Cs2S3(110)/ZrMo2O8(20-1) heterojunction; r2SCAN+rVV10 with HSE06 band edges; valence band offset E_v(Cs2S3) − E_v(ZrMo2O8): 3.54 eV; conduction band offset E_c(Cs2S3) − E_c(ZrMo2O8): 1.63 eV